r²SCAN gives hexagonal ZrCoAl in P-62m, #189 a CIELAB lightness L* of 81, a CIE a* of 0.00, a b* of 4 and a CIE 1976 a,b chroma of 4.